Calculated properties

Compound	Case	Method	Remark	Lowest segregation energy E_seg,min with respect to the most stable solute site in bulk Mo (negative if bound) [eV]
Ti at a symmetric tilt GB (Σ11, GB plane (332), rotation axis [11̄0]) in Mo (bcc)	number of solute atoms per unit GB area = 1.07 nm⁻²	r2SCAN	this method missed its lab check; the solute's site lies off the boundary plane	0.10